BaGe (space group Cmcm), Ca substituting for Ba, 1 in 16 | DFT-LDA | density of electronic states g(E) within roughly 0.4 eV on either side of the Fermi level 0.429 states/eV per atom